Simulation summary

strontium zinc silicide (SrZnSi) [P6₃/mmc, no. 194]
functional: DFT-r2SCAN
formation enthalpy: -0.52 eV per atom

Ti₂NaCO₂ [P-3m1, no. 164]
functional: r2SCAN+rVV10
formation enthalpy: -2.24 eV per atom

RbSb(CO3)F2 [P1]
functional: DFT-r2SCAN
formation enthalpy: -2.00 eV per atom

CoPtCu2Au7O2 [R3m]
functional: r2SCAN+rVV10
formation enthalpy: -0.34 eV per atom

Ta-Tc compound TaTc₃ [Fm-3m, no. 225]
functional: DFT-r2SCAN
formation enthalpy: -0.08 eV per atom

NbSe [P-6m2]
functional: DFT-r2SCAN
formation enthalpy: -0.68 eV per atom

KCuIn2S4 [I-4]
functional: DFT-r2SCAN
formation enthalpy: -0.77 eV per atom

rubidium lithium tungsten oxide (RbLiWO₄) [Pc, no. 7]
functional: DFT-r2SCAN
formation enthalpy: -2.40 eV per atom